Computed values

[DFT-PBEsol] LiNbCl6 (space group R-3): volume per atom = 23.2 Å³ per atom
[DFT-PBEsol] Sc3Ge4 (space group Cmcm): volume per atom = 18.4 Å³ per atom